Calculated properties

Compound & Space group & System & Theory & Result \\
\hline
BaZn2O3 & Cmc21 & (010) surface & DFT (r2SCAN) & ionisation energy 4.75 eV \\
Mo$_4$Ta$_3$W$_2$ & #139 & spin-orbit: if heavy & the bands' velocities (r2SCAN, with PBEsol's spin-orbit correction) & plasma frequency ω$_p$ (r²SCAN, with any spin-orbit correction) 6.35 eV \\